DFT results

At the r2SCAN level, TiCu2Zn (P4/mmm) (on the lattice of MnCu2Zn) shows a density of states within about 0.4 eV of the Fermi energy of 0.682 states/eV per atom.

According to HSE06, trigonal Hf6InGaN (P3m1, No. 156) has a volume per atom of 19.0 Å³/atom.